Computed values

r²SCAN predicts that PrCoSbH (P4/nmm) has a theoretical density of 7.66 g/cm3, a ΔE vs. competing phases of 118 meV per atom and a DOS at the Fermi level of 0.34 per eV per atom. HSE06+D3 gives Zr3Te2S4 (P3m1) a theoretical density of 5.15 g/cm3 and a ΔE vs. competing phases of 39 meV per atom. Measurements on Bi2Te2S (R-3m) find a density of 7.3 g/cm³ (tetradymite). r²SCAN predicts that tetradymite Bi2Te2S has a theoretical density of 7.03 g/cm3, a ΔE vs. competing phases of -10 meV per atom and a cohesive energy (E_coh) of 2.73 eV/atom. r²SCAN predicts that Na3Sr2TaO6 (Fddd) has a theoretical density of 5.08 g/cm3, a ΔE vs. competing phases of 18 meV per atom and a cohesive energy (E_coh) of 5.31 eV/atom. r²SCAN predicts that G-phase Ta6Co16Ge7 has a theoretical density of 11.61 g/cm3, a ΔE vs. competing phases of 94 meV per atom, a cohesive energy (E_coh) of 5.40 eV/atom and a DOS at the Fermi level of 0.54 per eV per atom. In the lab, ZrO2 (P21/c) shows a density of 5.85 g/cm³ (baddeleyite). r²SCAN+U gives monoclinic ZrO2 (P21/c) a theoretical density of 5.78 g/cm3 and a ΔE vs. competing phases of -373 meV per atom. r²SCAN+rVV10 gives NaLi6Sn2 (Pnnm) a theoretical density of 2.99 g/cm3, a ΔE vs. competing phases of -1 meV per atom, a cohesive energy (E_coh) of 2.36 eV/atom and a DOS at the Fermi level of 0.24 per eV per atom. r²SCAN+rVV10 predicts that KLaMo2O8 (C2/m) has a theoretical density of 4.88 g/cm3 and a cohesive energy (E_coh) of 5.98 eV/atom. r²SCAN predicts that CuHgTe2 (I-42d) has a theoretical density of 7.30 g/cm3, a ΔE vs. competing phases of 30 meV per atom, a cohesive energy (E_coh) of 2.34 eV/atom and a DOS at the Fermi level of 0.62 per eV per atom. r²SCAN predicts that Zr2Ta3Ga2Ge2 (P2_1/c) has a theoretical density of 10.66 g/cm3, a cohesive energy (E_coh) of 6.05 eV/atom and a DOS at the Fermi level of 0.371 per eV per atom. r²SCAN predicts that IrAl2 (Pnma) has a theoretical density of 9.24 g/cm3, a cohesive energy (E_coh) of 5.61 eV/atom and a DOS at the Fermi level of 0.22 per eV per atom. r²SCAN predicts that matlockite-type strontium fluoride chloride has a theoretical density of 3.97 g/cm3, a ΔE vs. competing phases of -57 meV per atom and a cohesive energy (E_coh) of 4.93 eV/atom. r²SCAN predicts that Zr2Rh3Pd3 (Pmmm) has a theoretical density of 10.80 g/cm3, a ΔE vs. competing phases of 42 meV per atom, a cohesive energy (E_coh) of 5.76 eV/atom and a DOS at the Fermi level of 0.77 per eV per atom. r²SCAN predicts that Ba3Al3N5 (P-1) has a theoretical density of 5.24 g/cm3, a ΔE vs. competing phases of 42 meV per atom and a cohesive energy (E_coh) of 4.89 eV/atom. r²SCAN gives Y5Sn4 (Cmce) a theoretical density of 5.92 g/cm3, a ΔE vs. competing phases of -12 meV per atom, a cohesive energy (E_coh) of 4.63 eV/atom and a DOS at the Fermi level of 0.39 per eV per atom. r²SCAN+rVV10 gives Ge3SiTe4 (Pmn2_1) a theoretical density of 5.99 g/cm3, a ΔE vs. competing phases of 110 meV per atom and a cohesive energy (E_coh) of 3.34 eV/atom.